B2 NiMn in Pm-3m, (110) surface, 8.3 Å film by vdW-DF-cx → surface energy γ 2.46 J/m²
CuBiOTe in P4/nmm, #129, neutral bismuth vacancy, supercell of 32 atoms by PBE+U+D3 → DOS within ~0.4 eV of E_F 0.250 states/eV per atom
HfZrO4 in P21/m, (010) surface, 7.2 Å film by DFT (LDA) → EA 2.71 eV
Na2LiN3C3O3 in Cm by DFT-PBE → mass density 1.778 g/cm³, mean NN distance 1.490 Å, length of lattice vector a 6.194 Å, unit-cell parameter b 10.76 Å, c-axis lattice parameter 5.426 Å, β (conventional cell) 112.4 deg
wurtzite ZnO in P63mc, #186 by HSEsol → computed band-gap energy 2.41 eV [measured: band gap 3.37 eV (wurtzite)]
cadmium zinc telluride CdZnTe2 in I-42d, #122, (110) slab, film 8.9 angstroms in thickness by HSE06@PBE → ionization energy 5.67 eV
2H-TaS2, isolated sheet, 2-layer slab by DFT (LDA) → DOS within ~0.2 eV of E_F 0.753 states/eV per atom
vacancy-ordered double perovskite Cs2SnBr6, (111) slab, film 12.5 angstroms in thickness by HSE06@PBE → computed E_g^dir 2.706 eV